DFT results

formula & system & method & remark & IR band strength lost per cell, taken as that of one line with the same peak amplitude [km/mol] \\
\hline
hydroxylated (101) face of α-cristobalite SiO$_2$ with 4.9 OH nm⁻² present as single silanols & loss peak (mostly the O-H stretch of OH bonded to Hf; the lower in wavenumber of 2 such) in the infrared difference spectrum (after less before, reacting groups only, field normal to the surface, 20 cm-1 line width) of the step Hf-O-H* + ZrCl4 → Hf-O-ZrCl3* + HCl (earlier: HfCl4 binds at O-H and loses Cl as HCl, then H2O replaces the grafted group's Cl with OH, releasing HCl (three times)), cell area 1.6 nm² & r²SCAN+rVV10 & not checked against measurements; the product may have lower forms & 18 \\
Si(110) covered with hydrogen except at the reacting site & loss peak (mostly the Ge-H stretch of GeH bonded to Ge and two Si) in the infrared difference spectrum (after less before, reacting groups only, field normal to the surface, 20 cm-1 line width) of the step Cl* + H* → HCl(g) (at two bonded surface atoms (Ge-Cl and Ge-H)), cell area 1.3 nm² & r²SCAN+rVV10 & not checked against measurements; this method's intensities are noisy on Si and Ge, and weak ones by twofold or more; the product may have lower forms & 12 \\
β-Si$_3$N$_4$(0001) with 6.0 NH$_2$/nm² and 6.0 NH/nm² & loss peak (mostly the scissor of NH2 bonded to Si) in the infrared difference spectrum (after less before, reacting groups only, field normal to the surface, 20 cm-1 line width) of the step N-MoF5* + N2H4 → N-MoF4(NHNH2)* + HF (earlier: MoF6 binds at N-H and loses F as HF; one surface proton had also moved), cell area 1.5 nm² & r²SCAN+rVV10 & not checked against measurements; the product may have lower forms & 91 \\
Ge(110) covered with hydrogen except at the reacting site & loss peak (mostly the Ge-H stretch of GeH bonded to three Ge) in the infrared difference spectrum (after less before, reacting groups only, field normal to the surface, 20 cm-1 line width) of the step AsH3(g) → AsH2* + H* (at two bonded surface atoms (bare Ge and bare Ge)), cell area 1.4 nm² & r²SCAN+rVV10 & not checked against measurements; this method's intensities are noisy on Si and Ge, and weak ones by twofold or more; the product may have lower forms & 11 \\